Computed values

[r²SCAN+rVV10] rhombohedral In3Te2 (indium telluride) in R-3m, Ar(i): net cell magnetic moment change ΔM for one added Ar atom = 0.00 μB